{"compound": "Sc4Mg3Ru", "space_group": "P4/mmm, #123", "method": "r²SCAN", "width of the hyperbolic region [eV]": 0.00, "mean imaginary dielectric constant ε₂ due to interband transitions at wavelengths of 800 to 2500 nm": 35}
{"compound": "Rh3Pt", "space_group": "C2/m, #12", "method": "r²SCAN", "width of the hyperbolic region [eV]": 0.00, "mean imaginary dielectric constant ε₂ due to interband transitions at wavelengths of 800 to 2500 nm": 66}
{"compound": "In3SnBi", "space_group": "C2/m, #12", "method": "r2SCAN+rVV10", "width of the hyperbolic region [eV]": 0.00, "mean imaginary dielectric constant ε₂ due to interband transitions at wavelengths of 800 to 2500 nm": 92}
{"compound": "Sc2Ni6C", "space_group": "P4/mmm", "method": "r²SCAN", "width of the hyperbolic region [eV]": 0.00, "mean imaginary dielectric constant ε₂ due to interband transitions at wavelengths of 800 to 2500 nm": 30}
{"compound": "Y2Pt3AgAl4", "space_group": "P-4m2, #115", "method": "r²SCAN", "width of the hyperbolic region [eV]": 0.00, "mean imaginary dielectric constant ε₂ due to interband transitions at wavelengths of 800 to 2500 nm": 42}
{"compound": "La2Cu2Ga", "space_group": "Immm, #71", "method": "r²SCAN", "width of the hyperbolic region [eV]": 0.00, "mean imaginary dielectric constant ε₂ due to interband transitions at wavelengths of 800 to 2500 nm": 42}
{"compound": "Y2PtTe", "space_group": "R-3m", "method": "r2SCAN+rVV10", "width of the hyperbolic region [eV]": 0.00, "mean imaginary dielectric constant ε₂ due to interband transitions at wavelengths of 800 to 2500 nm": 20}
{"compound": "Mg2Ag6Ga", "space_group": "P42/mnm", "method": "r²SCAN", "width of the hyperbolic region [eV]": 0.00, "mean imaginary dielectric constant ε₂ due to interband transitions at wavelengths of 800 to 2500 nm": 45}
{"compound": "Y2Pd4GaSi3", "space_group": "P-4m2", "method": "r²SCAN", "width of the hyperbolic region [eV]": 0.00, "mean imaginary dielectric constant ε₂ due to interband transitions at wavelengths of 800 to 2500 nm": 31}
{"compound": "Co2Al", "space_group": "Cmcm, #63", "method": "r²SCAN", "width of the hyperbolic region [eV]": 0.00, "mean imaginary dielectric constant ε₂ due to interband transitions at wavelengths of 800 to 2500 nm": 27}
{"compound": "Sr2Pd4PtSb3", "space_group": "P-4m2, #115", "method": "r²SCAN", "width of the hyperbolic region [eV]": 0.00, "mean imaginary dielectric constant ε₂ due to interband transitions at wavelengths of 800 to 2500 nm": 24}
{"compound": "YScAg2", "space_group": "P4/mmm, #123", "method": "r²SCAN", "width of the hyperbolic region [eV]": 0.00, "mean imaginary dielectric constant ε₂ due to interband transitions at wavelengths of 800 to 2500 nm": 28}